Simulation summary

AcAlS3 (C2/m), As substituting for S (next to 2 Al), 1 in 18 by DFT (PBEsol) => calculated largest spacing between adjacent energy levels near the Fermi level 0.583 eV, calculated HOMO-LUMO gap 0.177 eV
Na3LiPo4Se4S4 (C222) by AM05 (remark: doubtful: it includes the strain energy of another functional's geometry) => NaPoSeS–LiPoSeS mixing energy (I4̄m2 endmembers as reference) 2.406 meV/atom
ZrTaSi (P-62m) by DFT (r2SCAN) => calculated energy gap 0.0 eV
(112̄0)-oriented Ag₂CuAl₂ surface (R3m, no. 160), 4.3 Å film by HISS => calculated energy gap 0.0 eV
ZrW₂Mo₃N₆ (P312, no. 149) by MS-PBEl => E_form -0.4 eV atom⁻¹
Ba3NiO4 (R-3c) by PBEsol+DMFT => maximum dynamically screened moment of a d shell in the paramagnetic state 1.882 μB, maximum short-time (τ = 0) d-shell moment 1.927 μB
CdZnS2 (Cm), Bi substituting for Cd (site 1 of 2), 1 in 8 by DFT (r2SCAN) => substitution energy 2.6 eV
(112̄0)-oriented BaZnGa surface (P6₃/mmc, no. 194), 10.9 Å film by TM => E_vac − E_F 2.8 eV
manganous fluoride (MnF₂) (Pbcn, no. 60), Co on the Mn site (Co_{Mn}), 1 in 8 by hybrid DFT (HSE06) => calculated largest spacing between adjacent energy levels near the Fermi level 4.730 eV, calculated HOMO-LUMO gap 4.730 eV, net μ_spin per cell 2 μB, largest local magnetic moment (spin contribution) 4.449 μB [experiment: undoped MnF2 (rutile, P42/mnm): band gap 9.0 eV]
Sc₂Mn₂FeCo₃C₂ (Fmmm, no. 69) by hybrid DFT (HSE06) (remark: doubtful: it includes the strain energy of another functional's geometry) => E_form 0.1 eV atom⁻¹
KAgRuCl₆ (P312, no. 149), neutral native K interstitial (Kᵢ), 27-atom cell by CAM-B3LYP => calculated HOMO-LUMO gap 1.596 eV, net μ_spin per cell 5 μB, largest local magnetic moment (spin contribution) 1.278 μB
Sc6WSb2 (P31m), Mg substituting for Sc (11-fold site), 1 in 18 by DFT (r2SCAN) => calculated HOMO-LUMO gap 0.000 eV